## tetragonal Co-Cu-Al compound Co$_{2}$CuAl in P4/mmm, #123
revPBE results
remark: doubtful
mean Fermi velocity ⟨v$_{F}$⟩: 1.931 10⁵ m/s

## orthorhombic AlAsBiP in Pmm2, #25, at 1 GPa
PBEsol results
mean Fermi velocity ⟨v$_{F}$⟩: 5.587 10⁵ m/s

## tetragonal Pb-Al compound Pb$_{2}$Al in I4/mmm, #139
r²SCAN+rVV10 results
remark: doubtful
mean Fermi velocity ⟨v$_{F}$⟩: 9.727 10⁵ m/s

## tetragonal copper gallium oxide in I4mm, #107, at 4 GPa
LDA results
mean Fermi velocity ⟨v$_{F}$⟩: 3.923 10⁵ m/s

## 1T-TiSe2 in P-3m1
PBE+D3(BJ) results
remark: doubtful
mean Fermi velocity ⟨v$_{F}$⟩: 4.187 10⁵ m/s

## AuIn in Pm-3m
PBE+D3(BJ) results
remark: doubtful
mean Fermi velocity ⟨v$_{F}$⟩: 9.935 10⁵ m/s

## hexagonal lead tin phosphide PbSnP$_{2}$ in P$\bar{6}$m2, #187
WC results
mean Fermi velocity ⟨v$_{F}$⟩: 7.260 10⁵ m/s

## rhombohedral Pd-Mg compound PdMg in R$\bar{3}$m, #166
r2SCAN results
remark: doubtful
mean Fermi velocity ⟨v$_{F}$⟩: 9.355 10⁵ m/s